Simulation summary

Q: What does r2SCAN+rVV10 give for planar-constrained hexagonal h-Al0.67Sc0.33N with 12.5% of the cations replaced by In (stress-free, Al26Sc16In6N48 SQS supercell, one configuration)?
A: The ECN of N is 4.4 and the mean bond length around N is 2.042 Å.

Task: estimate the r2SCAN+rVV10 result for wurtzite GaN with Ca on 16.7% of the cation sites and Hf on 16.7% of the cation sites (stress-free, one quasi-random Ga32Ca8Hf8N48 cell).
Answer: ECN of N 3.6 and mean bond length around N 1.994 Å

Q: What does r2SCAN+rVV10 give for rock salt AlN with Ca on 8.33% of the cation sites and Ti on 8.33% of the cation sites (stress-free, one quasi-random Al40Ca4Ti4N48 cell)?
A: The ECN of N is 5.7 and the mean bond length around N is 2.052 Å.

Q: What does r2SCAN+rVV10 give for Ca-Si co-doped h-BN-like AlN (8.33% Ca, 8.33% Si of cation sites), constrained to be planar (on a wurtzite-phase (0001) template at 0% epitaxial strain, single quasirandom Al40Ca4Si4N48 supercell)?
A: The ECN of N is 3.3 and the mean bond length around N is 1.823 Å.

Q: What does r2SCAN+rVV10 give for (Ca, Sn)-codoped w-GaN with Ca on 12.5% and Sn on 12.5% of cation sites (stress-free, Ga36Ca6Sn6N48 SQS supercell, one configuration)?
A: The ECN of N is 3.7 and the mean bond length around N is 1.980 Å.

Task: estimate the r2SCAN+rVV10 result for sphalerite-structure AlN:(Zn,Si) with 16.7 at.% Zn and 16.7 at.% Si relative to all cations (stress-free, Al32Zn8Si8N48 SQS supercell, one configuration).
Answer: ECN of N 3.7 and mean bond length around N 1.868 Å

Q: What does r2SCAN+rVV10 give for zb-Al0.67Sc0.33N:Si with Si on 18.8% of cation sites and compensating cation vacancies on 6.25% (stress-free, Al20Sc16Si9N48 SQS supercell, one configuration)?
A: The ECN of N is 3.2 and the mean bond length around N is 1.884 Å.

Q: What does r2SCAN+rVV10 give for Mg/O co-substituted wurtzite Al0.75Sc0.25N (2.08% of cation sites Mg, 2.08% of anion sites O) (stress-free, Al35Sc12MgN47O SQS supercell, one configuration)?
A: The ECN of N is 3.8, the mean bond length around N is 1.931 Å, the ECN of O is 3.6 and the mean bond length around O is 1.966 Å.